Calculated properties

When a Cl atom (in Cl3Ta; bonded to Ta) of reacted TaCl5 (split into Cl3Ta (on Mo) and 2 × Cl (on Mo)) on bare (110)-oriented molybdenum surface (at a coverage of 0.89/nm²) is calculated with r2SCAN+rVV10 (remark: other products may be lower), the d(Cl–Ta) is 2.32 angstrom and the height above the topmost non-hydrogen atom of the adsorbate-free surface is 4.0 angstrom.